{"formula": "SnZnO3", "sg": "No. 12", "case": "(001)-oriented surface, t_film = 7.7 Å", "xc": "HSE06@PBE", "ionization potential [eV]": 9.03}
{"formula": "GeBi3SbSe7", "sg": "No. 156", "case": "neutral Ge on the Se site (site 7 of 7), cell size N_atoms = 36", "xc": "r²SCAN+rVV10", "calculated gap between filled and empty levels [eV]": 0.046}